Calculated properties

optB88-vdW run on Y₂IrRh [No. 123], neutral Y_Ir, 32-atom simulation cell, with respect to the elemental phases (remark: doubtful: it includes the strain energy of another functional's geometry) finished: defect formation enthalpy ΔH_f = 2.89 eV
DFT-HSE06 run on Pb₄Hf₃TiO₁₂ [No. 6] finished: a = 4.181 Å, length of lattice vector b = 11.53 Å, c-axis length = 5.797 Å, interaxial angle β in the conventional cell = 91.02 deg
DFT-HSE06 run on In₂Ga₃Al₃Sb₈ [No. 1], As_Sb (site 6 of 8), 1 out of 16 finished: calculated widest DOS gap near the Fermi level E_F = 0.663 eV, calculated electronic gap between occupied and empty levels = 0.663 eV
DFT-r2SCAN run on LaRh₂B₂N(100) slab [No. 139], 3.9 Å slab finished: electron affinity = 3.87 eV
DFT (LDA) run on Na₂TlPS₄ [No. 121] finished: calculated widest DOS gap near the Fermi level E_F = 2.526 eV, calculated electronic gap between occupied and empty levels = 2.526 eV
HSE06+D3(BJ) run on TiMo₂S₆ [No. 8], 2D sheet, 1 monolayer finished: electron affinity = 5.94 eV
DFT-HSE06 run on Ti₃Cu₂Ga [No. 123] finished: calculated electronic band gap = 0.00 eV
DFT-r2SCAN run on U2N2Te [I4/mmm], (101) surface, 11.0 Å film (remark: doubtful: it includes the strain energy of another functional's geometry) finished: surface energy per unit area = 1.09 J m⁻²
DFT (LDA) run on HgGa4As4Se [R3m], S substituting for Se, 1 in 4 (remark: doubtful: it includes the strain energy of another functional's geometry) finished: substitution energy = -0.33 eV
DFT-r2SCAN run on Ir₂CuAl₄ [No. 166], neutral V_Al (10-fold site), 49-atom simulation cell finished: mean density of states in a window of roughly ±0.4 eV centred on E_F = 0.230 states/eV per atom
MACE-MPA-0 (machine-learned potential) run on Ni₁₀AlIn₅ [No. 71] finished: E_form = -0.14 eV atom⁻¹
DFT-r2SCAN run on Al₄NP₂Sb [No. 25] finished: a = 3.743 Å, length of lattice vector b = 7.781 Å, c-axis length = 5.223 Å, density = 3.336 g cm⁻³, average nearest-neighbor distance ⟨d_NN⟩ = 2.184 Å, mean bond length at the Sb site for 4-fold coordination = 2.615 Å